First-principles data

IrBi2 (P21/c), holes by HSE06+SOC → S (900 K, doping 1e+18 cm⁻³) 2 μV/K, S (900 K, doping 1e+19 cm⁻³) 28 μV/K, S (900 K, doping 1e+20 cm⁻³) 184 μV/K, S (900 K, doping 1e+21 cm⁻³) 125 μV/K